Calculated properties

* TiN(100) (clean surface), reaction [C4H9S]* + ZnEt2 → Et* + [C4H9S]ZnEt (ZnEt2 = diethylzinc) at a full inhibitor layer of butanethiol (bound by BuSH → C4H9S* + ½ H2; 5.6 per nm²), 1.78 nm² supercell: r2SCAN+rVV10 (remark: not checked against measurements; from a constrained structure, not a true saddle; the products lie above the transition state; the reference layer relaxed to a lower form; the top may be a constrained point on the way into the layer) energy of the transition state with respect to the separated reactants 1.36 eV
* clean Ru(0001), reaction Ru(tmm)(CO)3 → Ru(tmm)(CO)2* + CO* (Ru(tmm)(CO)3 = tricarbonyl(trimethylenemethane)ruthenium) at a full inhibitor layer of p-toluidine (bound by toluidine → C7H8N* + ½ H2; 1.9 per nm²), less one molecule per cell,, 1.57 nm² supercell: rev-vdW-DF2//r2SCAN+rVV10 (remark: not checked against measurements; an unconfirmed saddle) energy of the transition state with respect to the separated reactants -2.87 eV, barrier height measured from the adsorbed state 0.52 eV, transition-state energy difference between the inhibited and uninhibited surfaces (inhibited − uninhibited, each at its best site) 0.46 eV
* amorphous MoO3 with 4.1 OH per nm² (a model of molybdenum's native oxide), reaction O-[C4H12NSi]* + Ru(EtCp)2 → O-Ru(EtCp)* + [C4H12NSi]EtCp (Ru(EtCp)2 = bis(ethylcyclopentadienyl)ruthenium) at a full inhibitor layer of bis(dimethylamino)dimethylsilane (bound by SiMe2(NMe2)2 + H* → SiC4H12N* + C2H7N; 2.0 per nm²), 1.46 nm² cell: optB88-vdW//r2SCAN+rVV10 (remark: not checked against measurements; a structure isn't fully relaxed; from a constrained structure, not a true saddle; one patch of a glass that a learned potential made) energy of the transition state with respect to the separated reactants 1.91 eV, barrier height measured from the adsorbed state 2.91 eV
* clean Cu(111), reaction [C5H7O2]* + Ru(PhEt)(Et-chd) → [C5H7O2]Ru(PhEt)* + Et-chd (Ru(PhEt)(Et-chd) = (1-ethyl-1,4-cyclohexadiene)(ethylbenzene)ruthenium) at a full inhibitor layer of acetylacetone (enol) (bound by Hacac → C5H7O2* + ½ H2; 2.7 per nm²), less one molecule per cell,, 1.48 nm² supercell: optB88-vdW//r2SCAN+rVV10 (remark: not checked against measurements; from a constrained structure, not a true saddle; the constraint may raise the top; the true top may be higher) energy of the transition state with respect to the separated reactants 0.27 eV, barrier height measured from the adsorbed state 1.65 eV